Simulation summary

- In3SbTe3 [I4_132, No. 214]: Meep, on r2SCAN+rVV10 WGP extinction ratio at 193 nm 16.0 dB, wire-grid transmittance T at λ = 193 nm 26 %
- YMgCo2Ni2 [Imm2, No. 44]: Meep, on r2SCAN WGP extinction ratio at 193 nm 11.2 dB, wire-grid transmittance T at λ = 193 nm 28 %
- Li2PbGeS4 [I-42m, No. 121], gap: HSE06, wavelength: 193, period: 100, width: 30, height: 225: Meep, on r2SCAN+rVV10 with the gap of HSE06 WGP extinction ratio at 193 nm 53.0 dB, wire-grid transmittance T at λ = 193 nm 14 %
- Sr3Bi2O [Cmcm]: Meep, on r2SCAN WGP extinction ratio at 193 nm 10.9 dB, wire-grid transmittance T at λ = 193 nm 23 %
- Mg6Rh5 [I4/mmm, No. 139]: Meep, on r2SCAN WGP extinction ratio at 193 nm 7.7 dB, wire-grid transmittance T at λ = 193 nm 21 %
- Fe3V(PO4)4 [Pm, No. 6]: Meep, on r2SCAN+U with the gap of HSE06 WGP extinction ratio at 193 nm 7.5 dB, wire-grid transmittance T at λ = 193 nm 50 %
- Gd6WO12 [R-3]: Meep, on r2SCAN with the gap of HSE06 WGP extinction ratio at 193 nm 20.7 dB, wire-grid transmittance T at λ = 193 nm 36 %
- GdCu4In [F-43m, No. 216]: Meep, on r2SCAN WGP extinction ratio at 193 nm 11.9 dB, wire-grid transmittance T at λ = 193 nm 27 %
- Sc6Co2Ru [Immm, No. 71]: Meep, on r2SCAN WGP extinction ratio at 193 nm 10.3 dB, wire-grid transmittance T at λ = 193 nm 26 %
- MgPd7Au4 [P4/mmm, No. 123]: Meep, on r2SCAN WGP extinction ratio at 193 nm 12.0 dB, wire-grid transmittance T at λ = 193 nm 24 %
- MnPd12Cu6 [R-3, No. 148]: Meep, on r2SCAN WGP extinction ratio at 193 nm 8.3 dB, wire-grid transmittance T at λ = 193 nm 22 %
- SrCu3Mn4O12 [Im-3, No. 204]: Meep, on r2SCAN+U with the gap of HSE06 WGP extinction ratio at 193 nm 19.1 dB, wire-grid transmittance T at λ = 193 nm 27 %